According to r2SCAN, Re3Ge7 (space group Cmcm, no. 63) has a Fermi-level density of states of 0.16 per eV per atom.